Simulation summary

ordered In0.75Ga0.25P0.25Sb0.75 (R3m) was studied in PET-OMat-S (machine-learned potential), where its volume equals 32.3 Å³/atom. IrPd (P-6m2) was studied in RPA@r2SCAN, where its formation energy equals 0.15 eV/atom. Within r2SCAN+D3(BJ)-ATM, ReO3-type ScF3 is found to have a static dielectric constant of 7.4. Within PET-OMat-S (machine-learned potential), Mg2La3Ga (Cmmm) is found to have a shear modulus (Hill average) of 18.89 GPa, a Young's modulus (Hill average) of 48.49 GPa, a Poisson's ratio (Hill average) of 0.284, a longitudinal speed of sound in a polycrystal of 3.533 km/s, a transverse speed of sound in a polycrystal of 1.941 km/s and an elastic Debye temperature of 208.4 K.